{"compound": "Ir8MgSc4Lu3", "space_group": "P4/mmm", "method": "DFT (r2SCAN)", "bulk modulus K [GPa]": 169}